Computed values

Crystal & Space group & Theory & Result \\
\hline
C8H4MnO4 & P2/c & r²SCAN+rVV10 & Néel temperature 25 K; mean-field estimate of the ordering temperature 53 K; Θ$_{CW}$ -13 K; magnon bandwidth 7.7 meV; maximum magnon propagation speed 2.2 km s⁻¹ \\
Na$_{2}$MgHf$_{2}$S$_{6}$ (sodium magnesium hafnium sulfide) & No. 12 & r2SCAN & average Bader charge of Na 0.87 e; average Bader charge of Mg 1.71 e; average Bader charge of Hf 2.28 e; average Bader charge of S -1.34 e \\